Calculations on Tb₂NiSi₃ in No. 191 with DFT-r2SCAN yield a crystal density of 6.90 g/cm^3, a decomposition energy ΔE_d (compound minus competing phases) of -21 meV atom⁻¹ and a N(E_F) of 0.38 per eV per atom. With r2SCAN+DMFT at 600 K with J = 1.2 eV and a fixed double counting, we obtain for L12 MnNi3 in Pm-3m (j: 1.2, double counting: fixed, bands: r2scan, kelvin: 600) a relative change in resistivity for a tenfold reduction in the assumed scattering rate of 32 %, a paramagnetic PF (DMFT, 600 K) of 2.4 μW/(cm K²) and an electronic thermal conductivity κ_e in the paramagnetic state at 600 K from DMFT of 22.8 W m⁻¹ K⁻¹. Calculations on Ca₂IrPdI in No. 187 with DFT-r2SCAN yield a ΔH_f of -0.88 eV per atom. With DFT-r2SCAN, we obtain for Zr₂Cu₂Zn₁₅ in No. 166 a clean-limit λ_L (r2SCAN, SOC-corrected where applicable) of 57 nm, a coherence length ξ of the defect-free superconductor from r2SCAN, with any correction for spin-orbit interaction of 4554 nm, a product λ⟨ω²⟩ of EPC constant and mean square phonon frequency in r2SCAN, with any SOC correction of 87 meV² and an ω_log (r2SCAN, with any SOC correction) of 13.1 meV.